[WC] TiMnAu6 (space group P4/mmm) (remark: doubtful: it includes the strain energy of another functional's geometry): E_f = -0.06 eV atom⁻¹
[r²SCAN] tetragonal Ba2Cu2AsSbF2 (space group P4mm): E_f = -1.89 eV atom⁻¹